Calculated properties

Within PBEsol ΔSCF on r²SCAN+rVV10 geometries, a C atom (in CH3O; bonded to 3 H and O) of the adsorbed product of the step OH* + MeOH → OMe* + H2O on hydroxylated anatase TiO2 (001) facet with 4.7 singly coordinated OH groups per nm² (adsorbate coverage of 0.78 per nm²) (remark: not checked against measurements; the real surface's full reconstruction is left out; the product may have lower forms) is found to have a shift in carbon 1s binding energy from that of C bonded to 3 H and O in methanol vapor of -0.91 eV.

A C atom (bonded to 3 H and N; C-N 1.45 Å; one of 9 alike) of intact adsorbed Ta(NMe2)5 on pristine monoclinic HfO2(-111) (adsorbate coverage of 0.76 per nm²) was studied in PBEsol ΔSCF on r²SCAN+rVV10 geometries (remark: not checked against measurements; partly dissociated, with a bond stretched by over 18%), where its core-level C 1s binding-energy shift relative to C bonded to 3 H and N in gaseous Ta(NMe2)5 equals 0.13 eV.

A C atom (bonded to 3 H and Si; one of 6 alike) of intact adsorbed SiMe3(NHSiMe3) on pristine monoclinic ZrO2(-111) (adsorbate coverage of 0.75 per nm²) was studied in HSE06 ΔSCF on r²SCAN+rVV10 geometries (remark: not checked against measurements; at best metastable, as a reacted form is lower), where its core-level C 1s binding-energy shift (relative to C bonded to 3 H and Si in gaseous SiMe3(NHSiMe3)) equals 0.03 eV.

A C atom (bonded to 3 H and C; 1.6 Å above the adsorbate-free surface's top heavy atom) of intact adsorbed acetylacetone (enol) on hydroxylated α-Al2O3(1-102) surface with 4.1 terminal and 4.1 bridging OH groups per nm² (adsorbate coverage of 0.82 per nm²) was studied in PBEsol ΔSCF on r²SCAN+rVV10 geometries (remark: not checked against measurements; at best metastable, as a reacted form is lower), where its C 1s core-level shift with respect to C bound to 3 H and one C in gas-phase acetylacetone, 1.49 Å from its non-hydrogen neighbour equals -1.14 eV.

Within r²SCAN ΔSCF on r²SCAN+rVV10 geometries, a C atom (bonded to H and 2 C, and to Co of the surface; one of 2 alike) of intact adsorbed Mo(C6H6)2 on bare Co(0001) (coverage 1.19 per nm²) (remark: not checked against measurements; partly dissociated, with a bond stretched by over 18%) is found to have a core-level C 1s binding-energy shift (relative to C bonded to H, 2 C and Mo in gaseous Mo(C6H6)2, after adding the adsorbate-free surface's work function) of -1.21 eV, an initial-state part of the C 1s shift (relative to C bonded to H, 2 C and Mo in gaseous Mo(C6H6)2, after adding the adsorbate-free surface's work function) of 1.47 eV and a final-state (screening) part of the C 1s shift (relative to C bonded to H, 2 C and Mo in gaseous Mo(C6H6)2, after adding the adsorbate-free surface's work function) of -2.68 eV.

A C atom (bonded to 1 C at 1.56 Å and 3 Si at 1.92 to 1.95 Å; 1.7 Å from the defect's centre; 2.4 Å into the 4H-SiC from the interface) at a Si vacancy (charge +1; spin moment 1 μB; 3.8 Å into the 4H-SiC from the interface) in a stack of heterostructure of SiO2 on 4H-SiC with (11-20) substrate orientation was studied in HSE06 ΔSCF (remark: atoms' shifts narrowly missed their lab check; one small model of the interface; the mean of any spin-split line; atoms move off their sites), where its C 1s CLS vs. the same atom with the defect absent equals 1.08 eV.

Within PBEsol ΔSCF on r²SCAN+rVV10 geometries, a C atom (bonded to 3 H and Al; C-Al 1.98 Å) of intact adsorbed AlMe2Cl on (10-10) surface of β-Si3N4 with NH2 and NH coverages of 4.5 and 4.5 nm⁻² (adsorbate coverage of 0.76 per nm²) (remark: not checked against measurements) is found to have a C 1s binding energy shift relative to C bonded to 3 H and Al in gas-phase AlMe2Cl of -2.16 eV.

Within PBEsol ΔSCF on r²SCAN+rVV10 geometries, a C atom (in C12H33HfN4; bonded to 3 H and N; C-N 1.48 Å) of reacted Hf(NEtMe)4 (turned into C12H33HfN4 (with H from the slab, on O)) on amorphous SiO2 surface with OH at an areal density of 4.1 nm⁻² (adsorbate coverage of 0.69 per nm²) (remark: not checked against measurements; one small patch, and a learned potential made the glass; the surface is metastable, as it has a lower form; other products may be lower) is found to have a C 1s binding-energy shift relative to gas-phase Hf(NEtMe)4 (C bonded to 3 H and N), averaged over 4 atoms of this kind of -0.21 eV.